Simulation summary

When a two-dimensional (2D) nanosheet of InSe (bilayer, 180° twist, Se on top of Se) is calculated with PET-MAD-S 1.6+D3(BJ) (machine-learned potential), the interlayer binding energy E_b of the two sheets is 0.156 J/m^2. When a sheet of MoS2 (two layers, parallel, S over a hollow) is calculated with PBE+D3(BJ), the interlayer binding energy E_b of the two sheets is 0.503 J/m^2. When a sheet of InGaSSe (two layers, parallel, Se over a hollow) is calculated with CHGNet 0.3.0+D3(BJ) (machine-learned potential), the interlayer binding energy E_b of the two sheets is 0.415 J/m^2. We ran r2SCAN+rVV10 on a two-dimensional (2D) nanosheet of MoTe2 (bilayer, 180° twist, Te on top of Te) and found that its interlayer binding energy E_b of the two sheets is 0.210 J/m^2. We ran r²SCAN on a two-dimensional (2D) nanosheet of Tl2O (two monolayers in the same orientation, thallium above thallium) and found that its interlayer binding energy E_b of the two sheets is 0.059 J/m^2. When a two-dimensional (2D) nanosheet of GaSe (bilayer, 180° twist, Se above a hollow site) is calculated with vdW-DF-cx, the interlayer binding energy E_b of the two sheets is 0.281 J/m^2. When a two-dimensional (2D) nanosheet of InTe (bilayer, 180° twist, Te on top of Te) is calculated with r2SCAN+D3(BJ), the interlayer binding energy E_b of the two sheets is 0.137 J/m^2. We ran PBE+D3(BJ) on a two-dimensional (2D) nanosheet of SnS2 (double layer, interlayer rotation 180°, S at the Sn top site) and found that its interlayer binding energy E_b of the two sheets is 0.299 J/m^2. When a two-dimensional (2D) nanosheet of HfSSe (bilayer, 180° twist, S on top of S) is calculated with LDA, the interlayer binding energy E_b of the two sheets is 0.170 J/m^2. We ran LDA on a two-dimensional (2D) nanosheet of WSe2 (double layer, interlayer rotation 180°, Se at the W top site) and found that its interlayer binding energy E_b of the two sheets is 0.217 J/m^2. When a two-dimensional (2D) nanosheet of GaS (bilayer, 180° twist, S on top of S) is calculated with PET-MAD-S 1.6+D3(BJ) (machine-learned potential), the interlayer binding energy E_b of the two sheets is 0.174 J/m^2. When a sheet of In2SeS (two layers, parallel, Se over a hollow) is calculated with PET-OMAD-S+D3(BJ) (machine-learned potential), the interlayer binding energy E_b of the two sheets is 0.466 J/m^2. We ran PET-OMAD-S+D3(BJ) (machine-learned potential) on a two-dimensional (2D) nanosheet of SnZnSe2 (parallel-stacked bilayer with Se in the hollow position) and found that its interlayer binding energy E_b of the two sheets is 0.536 J/m^2. We ran rev-vdW-DF2 on a two-dimensional (2D) nanosheet of Ge2SbBiSe5 (two monolayers in the same orientation, selenium above selenium) and found that its interlayer binding energy E_b of the two sheets is 0.191 J/m^2. We ran PBE+D3(BJ) on a sheet of InS (two layers, turned 180°, S over a hollow) and found that its interlayer binding energy E_b of the two sheets is 0.286 J/m^2. When a sheet of InGaS2 (two layers, parallel, S over a hollow) is calculated with PBE+D3, the interlayer binding energy E_b of the two sheets is 0.262 J/m^2.